DFT results

PBEsol predicts that RhTiZr2 (P4/mmm) has a volume of 18.2 Å³/atom.
HSE06 predicts that Ga2MgSc3 (P4/mmm) has a density of states within about 0.2 eV of the Fermi level of 0.430 states/eV per atom.
HSE06 predicts that ScBa2AsO6 (Fm-3m) has a calculated smallest direct gap of 4.686 eV.
r2SCAN predicts that chalcopyrite InCuS2 (+2% (001) biaxial strain) has a calculated smallest direct gap of 0.265 eV. Measurements on unstrained InCuS2 (chalcopyrite, I-42d) find a band gap of 1.53 eV.
DD-r2SCANH predicts that Ga2CuAuO4 (P-6m2) has a calculated band gap of 1.84 eV.
SevenNet-0 (machine-learned potential) predicts that Li4OI2 (I4/mmm) has a bulk modulus of 9 GPa.
HSE06 predicts that LaAl2SiSn (P3m1) has a formation energy of -0.38 eV/atom.
MACE-MPA-0+D3(BJ) (machine-learned potential) predicts that ScLuGe2O7 (C2) has a lowest optical phonon at the zone centre (negative if imaginary) of 62.92 cm⁻¹.
r2SCAN predicts that Fe2Mn2N (P4/mmm) has a net magnetic moment of 2.48 μB/atom.
HSE06+D3 gives Zr3S2Se4 (R3) a calculated smallest direct gap of 1.901 eV.
PBEsol predicts that spinel Ga2CdO4 (Fd-3m) has a highest zone-centre vibration of the computed cell of 693.3 cm⁻¹.
DD-RSH-CAM gives NbAgNa2O4 (I-42m) a calculated smallest direct gap of 5.809 eV.